Relaxed structures from a DFT study of P on C's site at the Si core of the basal 30° Shockley partial in SiC (P63mc)

They can include metastable forms and reference structures, such as a clean host or a free molecule. Learned potentials proposed many of the starting structures, and made any amorphous part.

The defect in the dipole's cell (C447PSi448, charge +1), relaxed in r2SCAN:
896
Lattice="19.1785 -20.1684 -0.681 18.2296 20.1684 0.7312 0 0 12.3107" pbc="T T T"
Si 11.867 0.266 0.047
Si 20.818 -2.19 0.134
C 15.393 -0.326 0.088
C 17.268 -17.963 0.192
Si 20.834 -17.348 0.195
C 20.887 -15.446 0.249
C 20.897 -5.355 0.243
Si 19.102 -4.717 0.23
C 19.052 -2.828 0.159
C 24.435 -2.792 0.186
Si 15.487 -2.212 0.194
Si 26.212 -2.131 0.197
C 15.551 -15.437 0.285
Si 19.086 -14.855 0.259
C 19.106 -12.961 0.29
C 24.506 -12.931 0.314
Si 20.923 -12.576 0.289
Si 15.578 -12.289 0.325
C 15.586 -10.401 0.325
P 20.936 -10.421 0.302
Si 17.35 -9.756 0.303
Si 22.957 -9.675 0.329
C 17.36 -7.866 0.285
C 22.739 -7.818 0.318
Si 15.571 -7.252 0.299
Si 20.918 -7.241 0.284
C 15.558 -5.369 0.272
Si 13.775 -4.751 0.311
Si 24.481 -4.683 0.279
C 13.739 -2.86 0.276
Si 10.247 -2.319 0.336
C 13.803 -12.903 0.364
C 10.253 -10.391 0.427
C 26.301 -10.401 0.384
Si 12.029 -9.773 0.376
C 12.03 -7.892 0.356
Si 10.248 -7.285 0.417
Si 26.297 -7.204 0.392
C 10.247 -5.414 0.421
C 26.284 -5.295 0.359
Si 28.087 -9.766 0.45
C 28.073 -7.854 0.477
Si 8.476 -4.787 0.495
Si 29.899 -4.697 0.544
C 8.485 -2.909 0.535
C 31.675 -5.351 0.597
C 29.941 -2.801 0.604
Si 4.997 -2.227 0.65
Si 8.667 0.244 0.591
C 3.219 -2.849 0.666
Si 31.755 -2.192 0.69
C 5.073 -0.332 0.748
C 31.881 -0.297 0.837
Si 3.325 0.302 0.777
Si 35.42 0.313 0.838
Si 30.143 0.345 0.911
C 3.426 2.196 0.873
Si 7.053 2.781 0.938
C 8.848 2.112 0.989
C 30.203 2.243 1.025
Si 33.738 2.84 0.961
C 7.093 4.682 0.996
Si 5.309 5.326 0.964
Si 7.122 7.859 1.041
Si 28.48 2.973 1.142
Si 10.701 5.296 1.122
Si 32.014 5.373 1.069
C 10.692 7.211 1.124
C 28.49 4.829 1.163
Si 26.709 5.421 1.24
C 26.707 7.298 1.232
Si 12.477 7.852 1.206
Si 28.484 7.905 1.172
C 12.469 9.753 1.216
Si 24.924 10.398 1.227
C 24.927 12.279 1.223
Si 12.477 12.923 1.248
C 24.999 2.255 1.315
C 12.498 4.684 1.259
C 23.183 4.754 1.322
Si 16.078 5.35 1.328
Si 21.404 5.373 1.343
C 16.053 7.245 1.284
C 21.384 7.264 1.309
Si 17.829 7.875 1.304
Si 23.153 7.896 1.284
C 17.819 9.764 1.292
C 23.148 9.775 1.266
Si 14.253 10.389 1.261
Si 19.597 10.397 1.292
C 14.256 12.289 1.282
C 19.604 12.29 1.299
Si 17.829 12.912 1.308
Si 23.157 12.906 1.269
C 17.853 14.802 1.339
C 23.173 14.789 1.3
Si 16.082 15.435 1.339
Si 21.409 15.426 1.337
Si 25.075 0.357 1.437
C 14.34 2.191 1.423
C 19.706 2.218 1.428
Si 12.524 2.786 1.354
Si 17.918 2.839 1.427
Si 23.224 2.868 1.372
C 17.866 4.727 1.359
C 16.132 17.331 1.4
Si 17.922 17.957 1.417
C 23.343 -0.293 1.527
Si 19.806 0.326 1.535
C 18.002 19.854 1.495
C 18.058 -0.317 1.575
Si 14.45 0.301 1.601
C 19.93 -17.966 1.721
Si 18.162 -17.345 1.743
C 16.39 -2.838 1.732
C 21.73 -2.817 1.695
Si 18.148 -2.202 1.687
Si 23.504 -2.174 1.69
C 12.661 -0.35 1.695
C 18.208 -15.456 1.8
Si 21.807 -14.863 1.821
Si 16.439 -14.812 1.826
Si 18.24 -12.3 1.845
C 14.69 -7.878 1.848
Si 18.224 -7.222 1.823
C 18.218 -5.347 1.782
C 23.588 -5.317 1.825
Si 16.432 -4.726 1.793
Si 21.785 -4.706 1.777
C 27.209 -2.718 1.817
Si 12.825 -2.231 1.808
C 21.836 -12.965 1.857
C 16.465 -12.915 1.857
Si 12.919 -12.275 1.914
Si 23.623 -12.305 1.853
C 12.921 -10.397 1.906
C 18.21 -10.4 1.865
C 23.66 -10.395 1.897
Si 14.69 -9.768 1.868
Si 25.44 -9.756 1.935
C 20.013 -7.828 1.851
C 25.399 -7.842 1.924
Si 12.906 -7.263 1.884
Si 23.617 -7.199 1.876
C 12.891 -5.377 1.867
Si 11.109 -4.757 1.944
Si 27.197 -4.649 1.905
Si 9.36 -9.775 1.975
Si 19.917 -9.683 2.041
C 9.36 -7.899 1.962
Si 7.586 -7.278 2.022
Si 28.973 -7.221 2.035
C 7.596 -5.402 2.045
C 11.065 -2.831 1.95
C 28.979 -5.316 2.051
Si 5.836 -4.753 2.105
Si 7.664 -2.263 2.116
Si 29.055 -2.157 2.145
Si 32.584 -4.723 2.16
C 5.875 -2.859 2.163
C 32.633 -2.826 2.228
Si 2.347 -2.215 2.216
C 7.827 -0.371 2.194
Si 34.432 -2.205 2.267
C 2.419 -0.319 2.293
Si 0.666 0.309 2.316
Si 6.027 0.279 2.276
Si 27.637 0.553 2.347
C 34.52 -0.309 2.366
Si 32.762 0.327 2.403
C 6.129 2.167 2.445
Si 4.35 2.803 2.43
C 29.275 -0.292 2.455
C 32.845 2.218 2.496
C 4.405 4.696 2.49
Si 9.782 2.725 2.62
Si 31.092 2.861 2.566
C 9.793 4.645 2.626
C 31.124 4.75 2.614
Si 8.005 5.306 2.56
C 8.011 7.221 2.585
C 27.621 2.371 2.705
Si 29.368 5.419 2.694
C 29.374 7.296 2.703
Si 9.799 7.849 2.653
C 9.795 9.756 2.68
Si 11.578 10.393 2.746
Si 25.852 2.92 2.825
C 25.828 4.792 2.798
Si 13.397 5.329 2.8
Si 24.054 5.398 2.845
C 13.377 7.23 2.76
C 24.042 7.282 2.821
Si 15.157 7.865 2.811
Si 20.494 7.884 2.846
Si 25.816 7.903 2.777
C 15.146 9.758 2.806
C 20.486 9.769 2.829
C 25.813 9.777 2.758
Si 16.928 10.392 2.829
Si 22.261 10.401 2.809
C 11.574 12.3 2.772
C 16.933 12.289 2.842
C 22.267 12.288 2.811
Si 15.155 12.913 2.831
Si 20.495 12.911 2.839
C 11.607 2.136 2.897
C 22.357 2.233 2.93
C 15.192 4.714 2.868
C 20.528 4.737 2.894
Si 18.746 5.361 2.89
C 18.721 7.255 2.85
C 15.179 14.806 2.862
C 20.516 14.798 2.87
Si 18.749 15.431 2.888
C 18.794 17.326 2.946
C 26.056 -0.243 2.99
Si 22.447 0.34 3.047
C 17.037 2.208 2.976
Si 15.239 2.825 2.951
Si 20.577 2.85 2.953
C 15.402 -0.331 3.132
C 20.7 -0.307 3.093
Si 17.148 0.314 3.089
C 19.05 -2.825 3.24
Si 20.815 -2.191 3.214
C 17.267 -17.964 3.272
Si 20.834 -17.35 3.276
C 20.884 -15.46 3.335
Si 19.111 -14.822 3.339
C 15.559 -5.37 3.347
C 20.898 -5.335 3.327
Si 19.101 -4.715 3.311
C 13.74 -2.864 3.333
C 24.451 -2.778 3.264
Si 15.488 -2.217 3.259
Si 26.241 -2.111 3.282
Si 11.79 0.255 3.296
C 15.55 -15.436 3.364
C 13.801 -12.905 3.442
C 19.139 -12.918 3.37
C 24.506 -12.926 3.394
Si 15.575 -12.29 3.404
Si 20.92 -12.301 3.379
C 15.568 -10.404 3.409
C 20.933 -10.398 3.426
Si 17.325 -9.767 3.402
Si 22.723 -9.747 3.411
C 12.03 -7.892 3.434
C 17.352 -7.873 3.365
C 22.706 -7.849 3.394
Si 15.57 -7.253 3.379
Si 20.923 -7.212 3.381
C 26.287 -5.294 3.436
Si 13.776 -4.753 3.385
Si 24.487 -4.676 3.361
C 10.252 -10.389 3.505
C 26.31 -10.404 3.474
Si 12.029 -9.773 3.452
Si 28.089 -9.766 3.534
Si 10.248 -7.286 3.485
Si 26.297 -7.203 3.473
C 10.245 -5.416 3.492
C 28.074 -7.853 3.556
Si 8.473 -4.792 3.584
Si 29.898 -4.698 3.627
C 8.472 -2.919 3.646
Si 10.226 -2.317 3.597
C 31.675 -5.351 3.675
C 3.219 -2.848 3.737
C 29.938 -2.802 3.694
Si 4.998 -2.227 3.719
Si 31.75 -2.188 3.775
C 5.082 -0.331 3.791
Si 3.329 0.303 3.835
Si 8.593 0.26 3.84
C 31.861 -0.294 3.934
Si 35.421 0.314 3.917
C 3.428 2.195 3.949
Si 30.103 0.353 4.006
Si 7.038 2.798 4.024
Si 33.737 2.842 4.04
Si 5.307 5.335 4.046
C 8.813 2.136 4.086
C 30.205 2.241 4.11
C 7.086 4.692 4.076
Si 32.014 5.373 4.148
Si 7.122 7.858 4.122
C 10.217 -0.507 4.16
Si 28.474 2.929 4.229
C 28.486 4.804 4.245
Si 10.702 5.296 4.197
C 10.693 7.211 4.2
C 12.504 4.688 4.33
Si 26.711 5.416 4.319
C 26.708 7.295 4.309
Si 12.477 7.852 4.283
Si 28.484 7.907 4.251
C 12.469 9.753 4.294
C 23.148 9.775 4.343
Si 14.253 10.389 4.339
Si 24.924 10.399 4.304
C 24.928 12.28 4.299
Si 12.477 12.923 4.326
Si 23.157 12.906 4.345
C 24.999 2.264 4.389
Si 12.537 2.797 4.426
Si 23.225 2.869 4.447
C 17.865 4.726 4.437
C 23.182 4.755 4.399
Si 16.077 5.349 4.406
Si 21.405 5.374 4.42
C 16.053 7.244 4.361
C 21.384 7.265 4.387
Si 17.829 7.875 4.382
Si 23.153 7.896 4.361
C 17.819 9.764 4.37
Si 19.597 10.397 4.37
C 14.256 12.289 4.36
C 19.604 12.29 4.377
Si 17.829 12.912 4.386
C 17.853 14.801 4.417
C 23.173 14.789 4.373
Si 16.083 15.435 4.416
Si 21.409 15.427 4.412
Si 25.115 0.374 4.498
C 14.357 2.192 4.495
C 19.704 2.218 4.507
Si 17.915 2.837 4.506
C 16.133 17.33 4.478
Si 17.922 17.958 4.495
C 23.364 -0.283 4.588
Si 19.796 0.325 4.615
C 18.002 19.854 4.575
C 18.04 -0.316 4.656
Si 14.535 0.3 4.663
C 19.931 -17.969 4.8
Si 18.165 -17.338 4.818
C 16.382 -2.838 4.811
C 21.737 -2.81 4.772
Si 18.141 -2.201 4.765
Si 23.509 -2.164 4.764
C 12.846 -0.365 4.751
C 18.214 -15.443 4.872
Si 16.443 -14.809 4.902
Si 21.791 -14.82 4.879
C 16.468 -12.912 4.933
C 21.819 -12.918 4.908
Si 18.245 -12.291 4.916
Si 23.61 -12.295 4.93
C 18.253 -10.398 4.922
C 23.616 -10.394 4.948
Si 20.034 -9.763 4.949
C 14.699 -7.891 4.926
C 20.028 -7.866 4.908
Si 18.24 -7.243 4.898
Si 23.605 -7.22 4.941
C 12.924 -5.417 4.945
C 18.22 -5.358 4.859
C 23.586 -5.327 4.895
Si 16.432 -4.731 4.872
Si 21.789 -4.7 4.856
C 27.201 -2.728 4.898
Si 12.87 -2.259 4.881
Si 12.918 -12.274 4.992
C 12.917 -10.396 4.986
Si 14.688 -9.774 4.95
Si 25.405 -9.756 4.994
C 9.362 -7.891 5.04
C 25.392 -7.844 4.998
Si 12.922 -7.283 4.962
Si 11.149 -4.837 5.018
Si 27.195 -4.652 4.984
C 11.165 -3.008 5.02
Si 9.36 -9.771 5.053
Si 7.585 -7.279 5.101
Si 28.973 -7.223 5.113
C 7.588 -5.407 5.125
C 28.977 -5.32 5.13
Si 5.826 -4.759 5.183
Si 32.586 -4.725 5.237
C 5.842 -2.873 5.243
Si 7.6 -2.254 5.198
Si 29.026 -2.145 5.224
C 32.638 -2.829 5.303
Si 2.354 -2.215 5.293
Si 34.434 -2.205 5.343
C 7.613 -0.36 5.295
C 2.437 -0.318 5.37
C 34.526 -0.31 5.442
Si 0.673 0.308 5.394
Si 5.928 0.298 5.368
C 29.163 -0.261 5.516
Si 32.774 0.328 5.472
C 6.101 2.186 5.525
Si 4.334 2.825 5.51
C 32.848 2.219 5.574
Si 31.095 2.863 5.641
C 4.389 4.717 5.566
Si 8.007 5.307 5.638
Si 9.801 2.738 5.687
C 9.799 4.652 5.702
C 31.125 4.751 5.692
C 8.013 7.22 5.665
Si 9.8 7.848 5.732
C 27.592 2.374 5.778
Si 29.369 5.421 5.764
C 13.376 7.228 5.839
C 29.374 7.297 5.778
C 9.797 9.755 5.76
C 25.813 9.779 5.835
Si 11.579 10.392 5.825
C 10.243 -0.515 5.899
Si 25.838 2.931 5.899
C 15.19 4.713 5.949
C 25.822 4.799 5.877
Si 13.395 5.326 5.881
Si 24.051 5.401 5.923
C 18.722 7.255 5.928
C 24.041 7.284 5.898
Si 15.156 7.864 5.888
Si 20.494 7.884 5.924
Si 25.816 7.904 5.854
C 15.147 9.757 5.884
C 20.486 9.769 5.907
Si 16.928 10.392 5.906
Si 22.262 10.401 5.887
C 11.574 12.3 5.85
C 16.933 12.288 5.92
C 22.268 12.29 5.888
Si 15.156 12.913 5.908
Si 20.496 12.912 5.916
C 15.18 14.805 5.94
C 20.518 14.799 5.948
C 25.949 -0.281 6.046
C 11.637 2.154 5.956
C 22.36 2.233 6.007
Si 15.235 2.824 6.031
Si 20.579 2.85 6.03
C 20.529 4.737 5.971
Si 18.747 5.361 5.967
Si 18.75 15.432 5.965
C 18.798 17.327 6.023
Si 22.458 0.341 6.114
Si 27.592 0.556 6.142
C 17.035 2.208 6.058
C 15.394 -0.327 6.243
C 20.707 -0.306 6.166
Si 11.867 0.266 6.202
Si 17.144 0.316 6.187
C 17.268 -17.961 6.347
C 19.052 -2.828 6.314
C 24.435 -2.794 6.341
Si 15.488 -2.214 6.349
Si 20.818 -2.19 6.289
Si 20.834 -17.341 6.351
C 15.551 -15.435 6.441
C 20.886 -15.446 6.404
Si 19.112 -14.814 6.415
C 19.14 -12.914 6.446
Si 20.925 -12.295 6.447
C 17.357 -7.875 6.44
Si 20.921 -7.231 6.439
C 15.559 -5.372 6.427
C 20.898 -5.344 6.398
Si 19.104 -4.719 6.385
Si 24.479 -4.688 6.434
C 13.74 -2.86 6.431
Si 26.212 -2.131 6.353
C 13.803 -12.903 6.52
C 24.504 -12.926 6.47
Si 15.578 -12.288 6.48
C 15.583 -10.402 6.481
C 20.938 -10.401 6.458
C 26.294 -10.403 6.54
Si 12.024 -9.773 6.531
Si 17.355 -9.768 6.458
Si 22.721 -9.758 6.479
C 12.028 -7.891 6.512
C 22.707 -7.856 6.473
Si 15.574 -7.255 6.454
Si 26.292 -7.206 6.548
C 26.284 -5.295 6.514
Si 13.777 -4.752 6.467
Si 10.247 -2.318 6.492
C 10.25 -10.391 6.582
Si 28.08 -9.767 6.606
C 28.071 -7.854 6.632
Si 10.247 -7.285 6.573
C 10.246 -5.413 6.576
Si 8.475 -4.786 6.651
Si 29.9 -4.697 6.699
C 8.484 -2.907 6.69
Si 8.666 0.246 6.746
C 31.676 -5.351 6.752
C 3.219 -2.849 6.821
C 29.942 -2.8 6.759
Si 4.997 -2.226 6.805
Si 31.756 -2.192 6.845
C 5.072 -0.33 6.903
Si 3.324 0.306 6.932
C 31.88 -0.297 6.993
Si 35.42 0.315 6.993
C 3.424 2.199 7.029
Si 30.143 0.345 7.066
C 8.847 2.114 7.144
Si 7.051 2.784 7.093
Si 33.738 2.842 7.117
Si 5.306 5.335 7.12
C 30.202 2.243 7.181
C 7.091 4.683 7.151
Si 32.014 5.374 7.225
Si 7.118 7.86 7.196
Si 28.48 2.973 7.297
C 28.49 4.828 7.318
Si 10.701 5.295 7.278
C 10.694 7.21 7.279
Si 28.483 7.905 7.328
C 12.499 4.683 7.414
Si 26.709 5.421 7.396
C 16.054 7.245 7.439
C 26.706 7.298 7.387
Si 12.477 7.852 7.361
Si 23.153 7.896 7.44
C 12.472 9.753 7.371
C 17.819 9.764 7.447
C 23.148 9.775 7.421
Si 14.255 10.389 7.417
Si 19.597 10.397 7.447
Si 24.924 10.398 7.383
C 14.256 12.289 7.437
C 24.927 12.279 7.378
Si 12.478 12.923 7.403
Si 23.157 12.906 7.425
C 24.999 2.255 7.471
Si 12.524 2.786 7.51
Si 23.224 2.868 7.527
C 17.866 4.727 7.514
C 23.183 4.754 7.478
Si 16.078 5.35 7.483
Si 21.404 5.373 7.498
C 21.384 7.264 7.465
Si 17.829 7.875 7.46
C 19.604 12.29 7.455
Si 17.829 12.912 7.463
C 17.853 14.802 7.495
C 23.173 14.789 7.456
Si 16.082 15.435 7.494
Si 21.409 15.427 7.492
Si 25.075 0.357 7.592
C 14.34 2.191 7.578
C 19.706 2.218 7.584
Si 17.918 2.839 7.583
C 16.132 17.33 7.556
Si 17.921 17.957 7.572
C 18.058 -0.317 7.73
C 23.344 -0.292 7.682
Si 19.806 0.326 7.691
C 18.001 19.853 7.651
C 21.732 -2.813 7.85
Si 18.148 -2.203 7.841
Si 23.504 -2.172 7.844
C 12.661 -0.35 7.85
Si 14.45 0.301 7.756
C 19.928 -17.967 7.873
Si 18.164 -17.336 7.893
C 18.213 -15.443 7.948
Si 21.794 -14.824 7.949
C 18.224 -5.359 7.935
Si 16.437 -4.732 7.947
Si 21.787 -4.703 7.927
C 16.392 -2.842 7.888
Si 16.443 -14.808 7.978
C 16.468 -12.913 8.01
C 21.821 -12.92 7.982
Si 18.245 -12.291 7.986
Si 23.61 -12.295 8.005
C 18.254 -10.398 7.991
C 23.615 -10.394 8.025
Si 14.683 -9.768 8.017
Si 20.035 -9.763 7.961
C 14.688 -7.878 8.001
C 20.029 -7.866 7.975
Si 12.905 -7.263 8.038
Si 18.242 -7.243 7.969
Si 23.605 -7.22 8.014
C 12.89 -5.377 8.022
C 23.585 -5.327 7.975
C 27.21 -2.717 7.972
Si 12.825 -2.232 7.962
Si 12.917 -12.275 8.068
C 12.916 -10.397 8.059
Si 9.359 -9.775 8.13
Si 25.405 -9.757 8.066
C 9.359 -7.899 8.117
C 25.392 -7.845 8.076
Si 11.109 -4.757 8.098
Si 27.198 -4.649 8.058
C 11.065 -2.831 8.105
Si 7.586 -7.278 8.177
Si 28.974 -7.221 8.188
C 7.596 -5.402 8.2
C 28.979 -5.316 8.206
Si 5.836 -4.753 8.26
Si 32.584 -4.723 8.315
C 5.874 -2.859 8.318
Si 7.663 -2.262 8.272
Si 29.055 -2.157 8.3
C 7.825 -0.369 8.35
C 32.633 -2.826 8.383
Si 2.347 -2.215 8.371
Si 34.432 -2.205 8.422
C 2.418 -0.319 8.448
Si 6.025 0.282 8.432
C 34.52 -0.309 8.521
Si 0.665 0.31 8.47
Si 27.637 0.553 8.502
C 29.275 -0.292 8.611
Si 32.762 0.327 8.557
C 6.125 2.172 8.6
Si 4.345 2.813 8.584
C 4.395 4.71 8.642
C 32.844 2.218 8.651
Si 31.091 2.86 8.721
Si 8.005 5.306 8.713
C 8.013 7.22 8.738
Si 9.782 2.725 8.775
C 9.793 4.644 8.78
C 31.124 4.75 8.769
Si 29.368 5.419 8.849
Si 9.8 7.849 8.807
C 9.798 9.755 8.831
C 27.621 2.371 8.86
C 13.377 7.23 8.915
C 29.373 7.296 8.858
Si 25.816 7.903 8.932
C 25.812 9.777 8.914
Si 11.579 10.392 8.899
C 11.574 12.3 8.927
Si 25.852 2.92 8.98
C 15.192 4.714 9.023
C 20.528 4.737 9.049
C 25.828 4.792 8.953
Si 13.397 5.329 8.955
Si 18.746 5.361 9.046
Si 24.054 5.398 9
C 18.721 7.255 9.006
C 24.042 7.282 8.976
Si 15.157 7.865 8.966
Si 20.494 7.884 9.001
C 15.147 9.758 8.962
C 20.486 9.769 8.985
Si 16.928 10.392 8.984
Si 22.261 10.401 8.965
C 16.933 12.289 8.998
C 22.267 12.288 8.966
Si 15.156 12.913 8.986
Si 20.495 12.911 8.994
C 15.18 14.806 9.018
C 20.516 14.798 9.025
Si 18.749 15.431 9.043
C 26.056 -0.243 9.145
C 11.607 2.136 9.052
C 17.037 2.208 9.131
C 22.357 2.233 9.086
Si 15.239 2.825 9.106
Si 20.577 2.85 9.108
C 18.794 17.326 9.101
C 20.7 -0.307 9.249
Si 17.148 0.314 9.244
Si 22.447 0.34 9.202
C 15.402 -0.331 9.287
C 17.267 -17.963 9.422
Si 20.834 -17.35 9.422
C 19.049 -2.826 9.394
C 24.451 -2.779 9.416
Si 15.488 -2.217 9.413
Si 20.815 -2.191 9.369
Si 26.24 -2.111 9.436
C 20.885 -15.459 9.473
C 15.55 -15.436 9.516
Si 19.111 -14.822 9.49
C 19.139 -12.918 9.522
C 24.506 -12.926 9.545
Si 20.92 -12.302 9.513
C 15.569 -10.404 9.547
C 20.934 -10.398 9.49
Si 17.326 -9.767 9.513
Si 22.723 -9.747 9.548
C 17.352 -7.874 9.512
Si 15.571 -7.253 9.529
Si 20.922 -7.213 9.499
C 15.559 -5.37 9.501
C 20.898 -5.335 9.472
Si 13.776 -4.754 9.539
Si 19.101 -4.715 9.461
Si 24.487 -4.677 9.507
C 13.74 -2.864 9.488
Si 11.79 0.255 9.451
C 13.801 -12.905 9.596
Si 15.575 -12.29 9.553
C 26.312 -10.405 9.604
Si 12.029 -9.773 9.607
C 12.03 -7.892 9.589
C 22.705 -7.85 9.553
Si 10.248 -7.287 9.641
Si 26.297 -7.204 9.62
C 10.245 -5.416 9.647
C 26.287 -5.294 9.589
C 10.252 -10.389 9.661
Si 28.09 -9.766 9.677
C 28.074 -7.854 9.708
Si 8.473 -4.792 9.739
C 31.675 -5.351 9.83
Si 29.898 -4.698 9.781
C 8.472 -2.919 9.801
C 29.938 -2.802 9.849
Si 10.226 -2.317 9.752
C 3.219 -2.848 9.892
Si 4.999 -2.227 9.874
Si 31.75 -2.188 9.93
C 5.082 -0.331 9.947
Si 3.329 0.303 9.989
Si 8.593 0.26 9.995
C 31.861 -0.294 10.089
Si 35.422 0.314 10.07
C 3.428 2.195 10.102
Si 30.103 0.353 10.161
C 8.813 2.136 10.241
Si 7.038 2.798 10.178
Si 33.737 2.842 10.193
C 7.085 4.692 10.23
Si 5.306 5.336 10.195
C 10.217 -0.508 10.315
C 30.205 2.241 10.265
Si 32.014 5.373 10.301
Si 7.122 7.858 10.27
Si 28.475 2.929 10.384
C 28.486 4.804 10.4
Si 10.702 5.296 10.352
C 10.693 7.211 10.355
Si 12.477 7.852 10.438
Si 28.484 7.907 10.406
C 12.469 9.753 10.448
C 24.999 2.263 10.545
C 12.504 4.688 10.485
Si 26.711 5.416 10.474
C 16.053 7.244 10.517
C 21.384 7.265 10.542
C 26.708 7.295 10.465
Si 17.829 7.875 10.537
Si 23.153 7.896 10.517
C 17.819 9.764 10.525
C 23.148 9.775 10.498
Si 14.254 10.389 10.494
Si 19.597 10.397 10.525
Si 24.924 10.399 10.46
C 14.256 12.289 10.515
C 19.604 12.29 10.533
C 24.928 12.28 10.455
Si 12.477 12.923 10.481
Si 17.829 12.912 10.542
Si 23.157 12.906 10.5
C 23.173 14.79 10.529
Si 12.537 2.796 10.581
Si 23.225 2.869 10.602
C 17.865 4.726 10.592
C 23.182 4.755 10.555
Si 16.077 5.348 10.561
Si 21.405 5.374 10.575
C 17.853 14.802 10.573
Si 16.083 15.435 10.572
Si 21.409 15.427 10.567
C 16.133 17.33 10.633
C 23.364 -0.285 10.742
Si 25.115 0.374 10.653
C 14.357 2.192 10.65
C 19.704 2.218 10.663
Si 17.915 2.837 10.661
Si 17.922 17.958 10.65
C 18.002 19.854 10.73
C 18.04 -0.316 10.811
Si 14.535 0.3 10.818
Si 19.796 0.325 10.77
Si 19.916 -9.682 10.869
C 21.735 -2.814 10.927
Si 18.141 -2.201 10.919
Si 23.509 -2.166 10.917
C 12.846 -0.365 10.906
C 19.932 -17.967 10.952
Si 18.163 -17.345 10.968
C 18.208 -15.456 11.019
Si 21.803 -14.858 11.008
C 21.835 -12.962 11.032
C 18.211 -10.401 11.049
C 20.011 -7.827 11.032
Si 18.222 -7.221 11.043
C 18.214 -5.346 11.012
C 23.589 -5.318 11.046
Si 16.426 -4.725 11.026
Si 21.787 -4.705 11.006
C 16.38 -2.834 10.966
Si 12.87 -2.259 11.036
Si 16.439 -14.812 11.055
C 16.464 -12.914 11.086
Si 12.919 -12.274 11.146
Si 18.24 -12.301 11.057
Si 23.623 -12.305 11.082
C 12.922 -10.396 11.14
C 23.659 -10.395 11.077
Si 14.695 -9.774 11.099
Si 25.442 -9.756 11.125
C 14.702 -7.891 11.08
C 25.399 -7.843 11.149
Si 12.923 -7.283 11.116
Si 23.618 -7.2 11.079
C 12.924 -5.417 11.099
Si 27.194 -4.652 11.137
C 27.2 -2.728 11.053
Si 9.361 -9.771 11.208
C 9.363 -7.891 11.196
Si 11.149 -4.837 11.173
C 11.165 -3.008 11.175
Si 7.585 -7.279 11.256
Si 28.973 -7.223 11.266
C 7.588 -5.407 11.28
C 28.976 -5.32 11.285
Si 5.827 -4.76 11.338
Si 32.585 -4.725 11.392
C 5.842 -2.873 11.398
Si 7.601 -2.255 11.353
Si 2.354 -2.216 11.448
Si 29.026 -2.146 11.379
C 7.615 -0.362 11.45
C 32.638 -2.829 11.459
Si 34.434 -2.205 11.498
C 2.438 -0.319 11.525
Si 0.674 0.307 11.549
Si 5.93 0.295 11.523
C 34.527 -0.31 11.596
Si 32.774 0.328 11.626
C 29.163 -0.261 11.671
C 6.104 2.181 11.68
C 32.848 2.219 11.728
Si 4.339 2.815 11.664
C 4.398 4.704 11.719
Si 9.801 2.738 11.842
Si 31.096 2.863 11.796
C 31.126 4.752 11.847
Si 8.007 5.307 11.791
C 8.012 7.221 11.817
C 27.592 2.375 11.933
C 9.798 4.652 11.858
Si 29.37 5.421 11.919
C 29.375 7.297 11.933
Si 9.8 7.848 11.885
C 9.795 9.755 11.911
C 25.822 4.799 12.033
Si 13.395 5.326 12.036
C 13.375 7.228 11.994
Si 15.156 7.864 12.044
Si 25.816 7.904 12.009
C 15.146 9.757 12.039
C 25.814 9.779 11.991
Si 11.578 10.393 11.978
Si 22.262 10.401 12.042
C 11.574 12.3 12.005
C 22.268 12.29 12.044
C 10.244 -0.516 12.053
C 11.638 2.154 12.111
Si 25.838 2.931 12.055
C 15.19 4.713 12.104
C 20.529 4.737 12.126
Si 18.747 5.361 12.123
Si 24.051 5.401 12.078
C 18.722 7.255 12.083
C 24.041 7.284 12.054
Si 20.494 7.884 12.079
C 20.486 9.769 12.063
Si 16.928 10.392 12.062
C 16.933 12.288 12.075
Si 15.156 12.913 12.064
Si 20.496 12.912 12.072
C 15.18 14.805 12.095
C 20.518 14.799 12.103
Si 18.75 15.432 12.121
C 25.95 -0.281 12.202
C 17.035 2.208 12.213
C 22.361 2.232 12.163
Si 15.235 2.824 12.187
Si 20.579 2.85 12.185
C 18.798 17.327 12.179
C 20.708 -0.306 12.321
Si 17.144 0.316 12.343
Si 22.458 0.34 12.269
Si 27.592 0.557 12.297
